With SevenNet-0+D3(BJ) (machine-learned potential), we obtain for In substituting for Cd (site 2 of 3) in Cd5ZnSe6 [R3] (1 in 10) a substitution energy E_sub of 0.07 eV.
With PBEsol+D3, we obtain for a Cl substitutional on S (ClS) (next to 2 Cd and 2 Hg) in Cd₂HgS₃ [#8] (1 in 15) (remark: doubtful: it includes the strain energy of another functional's geometry) a substitution energy E_sub of 0.74 eV.
With DFT (PBEsol), we obtain for B substituting for C in Hf4C3N [Pm-3m] (1 in 12) (remark: doubtful: it includes the strain energy of another functional's geometry) a substitution energy E_sub of 0.93 eV.
With DFT-LDA, we obtain for an As substitutional on Si (AsSi) (site 5 of 5) in ordered Sn₀.₂₅Ge₀.₁₂₅Si₀.₆₂₅ [#160] (1 in 20) a substitution energy E_sub of 0.26 eV.
Calculations on As substituting for Te (site 1 of 4) in WMoS2Te2 [P3m1] (1 in 12) with PBE+D3(BJ) yield a substitution energy E_sub of 0.22 eV.
With PET-OMAD-S (machine-learned potential), we obtain for a N substitutional on C (NC) (next to 6 Hf) in AlCHfNb [#164] (1 in 8) a substitution energy E_sub of -2.09 eV.
With SevenNet-0 (machine-learned potential), we obtain for an O substitutional on N (ON) (site 5 of 8) in ordered Ge₁.₅Si₁.₅N₄ [#9] (1 in 16) a substitution energy E_sub of -1.59 eV.
Calculations on a Ge substitutional on Si (GeSi) (site 3 of 5) in C₆PbSi₅ [#8] (1 in 10) with DFT-LDA (remark: doubtful: it includes the strain energy of another functional's geometry) yield a substitution energy E_sub of 1.05 eV.
With DFT (PBE), we obtain for a Cl substitutional on N (ClN) in CHf₂N [#123] (1 in 8) a substitution energy E_sub of 4.02 eV.
With PET-OMAD-S (machine-learned potential), we obtain for Y at a substitutional site (YLa) in La [#139] (1 in 36) (remark: doubtful: it relaxed to a cell whose proportions differ from the given one's by over 8%) a substitution energy E_sub of -0.77 eV.
Calculations on Sn substituting for Al (site 1 of 3) in GaAlAs2 [P1] (1 in 6) with PET-OMat-S (machine-learned potential) yield a substitution energy E_sub of 1.23 eV.
Calculations on a Ta substitutional on Ti (TaTi) in SiTi [#65] (1 in 16) with DFT (r2SCAN) yield a substitution energy E_sub of 0.63 eV.
Calculations on a Ga substitutional on Si (GaSi) (site 1 of 5) in C₅GeSi₅Sn [#156] (1 in 20) with SevenNet-l3i5 (machine-learned potential) yield a substitution energy E_sub of 1.22 eV.
Calculations on a Ga substitutional on Cd (GaCd) in ordered Cd₀.₂₅Hg₀.₇₅Te [#215] (1 in 4) with DFT (r2SCAN) (remark: doubtful) yield a substitution energy E_sub of 0.62 eV.
Calculations on Cl substituting for Te (site 2 of 3) in Sb2TeSe [P3m1] (1 in 9) with MACE-MPA-0+D3(BJ) (machine-learned potential) yield a substitution energy E_sub of -0.73 eV.
With TPSS, we obtain for a P substitutional on B (PB) in hexagonal B₂Re (1 in 16) (remark: doubtful: it includes the strain energy of another functional's geometry) a substitution energy E_sub of 1.50 eV.
Calculations on a N substitutional on O (NO) (site 1 of 2) in ordered Ge₀.₅Si₀.₅O₂ [#20] (1 in 16) with DFT (PBE) yield a substitution energy E_sub of 4.91 eV.
With DFT (r2SCAN), we obtain for a Hf substitutional on Sc (HfSc) in In₂N₄ScY [#166] (1 in 4) (remark: doubtful) a substitution energy E_sub of 1.32 eV.
Calculations on a Sn substitutional on Ga (SnGa) in AlAs₃Ga₂ [#44] (1 in 10) with RPBE (remark: doubtful: it includes the strain energy of another functional's geometry) yield a substitution energy E_sub of 1.31 eV.
With r2SCAN+SOC, we obtain for Hf substituting for Ti in TiAl2 [Cmmm] (1 in 12) (remark: doubtful: it includes the strain energy of another functional's geometry) a substitution energy E_sub of 0.11 eV.
With SevenNet-0 (machine-learned potential), we obtain for an As substitutional on Si (AsSi) (next to 5 Si and 5 Ti) in ordered Hf₀.₂₅Ti₀.₇₅Si₂ [#21] (1 in 24) a substitution energy E_sub of -0.05 eV.
Calculations on a Mo substitutional on Hf (MoHf) in C₃HfTa₂ [#139] (1 in 5) with DFT-LDA (remark: doubtful: it includes the strain energy of another functional's geometry) yield a substitution energy E_sub of 2.06 eV.
Calculations on an As substitutional on Te (AsTe) in InTe [#194] (1 in 16) with DFT (PBEsol) (remark: doubtful: it includes the strain energy of another functional's geometry) yield a substitution energy E_sub of 0.86 eV.
With SCAN, we obtain for a Cl substitutional on B (ClB) in B₂C₂Y [#12] (1 in 12) (remark: doubtful: it includes the strain energy of another functional's geometry) a substitution energy E_sub of 5.06 eV.